4H-silicon carbide (P63mc, No. 186), interstitial rhodium, 4H polytype, charge +1, spin 1, about C3v symmetry, nucleus: C with 4 Si at 1.87 to 1.99 Å and 1 Rh at 2.32 Å, 2.32 Å from the atom with the most spin, mean of 3 alike by DD-PBE0 on HSE06 geometries (remark: the ground state is unsure) => isotropic HFCC for ¹³C 26.1 MHz, b(¹³C) (where A∥ = a + 2b) 4.72 MHz, Voronoi spin population of the atom 0.090 electrons
C (Fd-3m), Zn on C's site, charge -1, spin 1/2, about C3v symmetry, nucleus: C with 3 C at 1.49 Å and 1 Zn at 1.85 Å, with the most spin by HSE06 => isotropic HFCC for ¹³C 89.6 MHz, b(¹³C) (where A∥ = a + 2b) 53.0 MHz, Voronoi spin population of the atom 0.433 electrons, l = 0 projected spin population in the atom's PAW sphere 0.022 electrons, local p-channel spin population (PAW-sphere projection) 0.288 electrons